Formula & System & Method & Remark & Segregation energy from the film's middle (negative if favorable) [eV per Sn] \\
\hline
freestanding (001)-oriented ZrO$_2$ thin film 6 cation layers thick, cut from the ferroelectric orthorhombic Pca2_1 phase & Sn-doped in the outermost cation plane of the negative polar face, 1 Zr replaced per 1×2 cell of 53 Å², 2 H⁺ per cell added to that face and 2 OH⁻ to the positive face, polar axis c & one-shot HSE06 on r²SCAN+rVV10 orbitals and geometries & the same calculation in r2SCAN+rVV10 missed its lab check & -0.226 \\